crystal, space group, case, theory, remark, result
CuSrNaF6, P312, "point defect Cu_i^{0}, 27-atom cell", GGA-PBEsol, -, total magnetization of the cell 5 μ_B; largest on-site spin moment 0.940 μ_B
InGa2P3, Pmn21, "neutral Ga-on-P antisite (next to 4 Ga), 24-atom cell", PBEsol+D3(BJ), "doubtful: the moment doesn't fit the electron count, so bands are partly filled on this k-mesh", total magnetization of the cell 0.777 μ_B; largest on-site spin moment 0.094 μ_B
BaZrO3, I4/mcm, "Li substituting for Zr, 1 in 6", GGA-PBEsol, -, total magnetization of the cell 3 μ_B; largest on-site spin moment 0.390 μ_B
CoScCa3O6, R-3c, "point defect Sn_Co, 1 in 4", PBEsol+U, -, total magnetization of the cell 11 μ_B; largest on-site spin moment 3.013 μ_B
B2 BaTe, -, "point defect As_Te, 1 in 16", r²SCAN, "doubtful: the moment doesn't fit the electron count, so bands are partly filled on this k-mesh", total magnetization of the cell 0.778 μ_B; largest on-site spin moment 0.401 μ_B
SnGa2CdO6, C2/c, "point defect Bi_Sn, 1 in 4", r²SCAN, -, total magnetization of the cell 1 μ_B; largest on-site spin moment 0.211 μ_B
Ge4Si3C3, Cm, "point defect V_Ge^{0} (next to 1 C), 30-atom cell", optB86b-vdW, doubtful, total magnetization of the cell 0.488 μ_B; largest on-site spin moment 0.134 μ_B
AlIn2P2As, P3m1, "point defect Ru_In (site 1 of 4), 1 in 16", GGA-PBEsol, doubtful, total magnetization of the cell 0.334 μ_B; largest on-site spin moment 0.119 μ_B
B3 AlP, -, "point defect Se_Al, 1 in 27", r²SCAN, doubtful, total magnetization of the cell 0.250 μ_B; largest on-site spin moment 0.045 μ_B
monoclinic HfO2, P21/c, "Mg substituting for Hf, 12.5% Mg", EV93, -, total magnetization of the cell 1.999 μ_B; largest on-site spin moment 0.472 μ_B
Al5W, P6_322, "point defect Fe_Al (site 2 of 3), 1 in 40", r²SCAN, doubtful, total magnetization of the cell 3.078 μ_B
AlCoMn2, F-43m, "point defect Ga_Co, 1 in 8", r²SCAN+rVV10, "doubtful: the run may have ended in a false, metastable or unconverged electronic or spin state", total magnetization of the cell 68 μ_B; largest on-site spin moment 3.840 μ_B
CoPt7, Fm-3m, "Cu substituting for Co, 1 in 4", HSE06, doubtful, total magnetization of the cell 18.96 μ_B
alpha-cristobalite GeO2, P41212, "Ni substituting for Ge, 1 in 8", GGA-PBEsol, -, total magnetization of the cell 4 μ_B; largest on-site spin moment 1.971 μ_B
K4HClBr2, P2/m, "point defect Se_Cl, 1 in 4", r²SCAN+D4, -, total magnetization of the cell 1 μ_B
K8BC7, P1, middle pair, WC, -, total magnetization of the cell 2 μ_B; largest on-site spin moment 0.546 μ_B
Ti3SiO8, Pm, "point defect V_Ti^{0} (site 1 of 3), 24-atom cell", r²SCAN, -, total magnetization of the cell 2 μ_B; largest on-site spin moment 0.822 μ_B
BaSn3O4, P-62c, "Bi substituting for Sn, 1 in 12", AK13, -, total magnetization of the cell 0.995 μ_B; largest on-site spin moment 0.373 μ_B
ZnS, P3m1, "point defect Ir_Zn (site 5 of 8), 1 in 24", r²SCAN+rVV10, -, total magnetization of the cell 3 μ_B
TlBiF6, R-3, "point defect Pb_Bi, 1 in 4", SCAN, -, total magnetization of the cell 1 μ_B; largest on-site spin moment 0.302 μ_B
MoCoGa, I4mm, "neutral Co vacancy, 27-atom cell", HISS, doubtful, total magnetization of the cell 13.7 μ_B
ZnO, F-43m, "point defect Ru_Zn, 1 in 16", GGA-PBEsol, "doubtful: the moment doesn't fit the electron count, so bands are partly filled on this k-mesh", total magnetization of the cell 4.406 μ_B; largest on-site spin moment 2.675 μ_B
delafossite AlCuO2, R-3m, "point defect Sc_Cu, 1 in 16", GGA-PBEsol, doubtful, total magnetization of the cell 0.198 μ_B; largest on-site spin moment 0.039 μ_B
HfCrCN, P4/mmm, "point defect F_C, 1 in 8", HSE06, -, total magnetization of the cell 0.331 μ_B; largest on-site spin moment 3.338 μ_B